{"compound": "TlRhNbLi", "space_group": "F-43m, no. 216", "method": "HSE06 hybrid DFT", "conduction-band effective mass [m0]": 2.86}
{"compound": "CdCa2TeO6", "space_group": "R3, no. 146", "method": "r²SCAN+D4", "conduction-band effective mass [m0]": 0.43}
{"compound": "ordered NaBa0.5Sr0.5Sb", "space_group": "P-4m2, no. 115", "method": "r2SCAN meta-GGA", "conduction-band effective mass [m0]": 0.21}
{"compound": "ordered Cs0.5K0.5InCl3", "space_group": "R3, no. 146", "method": "r²SCAN+D3(BJ)-ATM", "conduction-band effective mass [m0]": 0.48}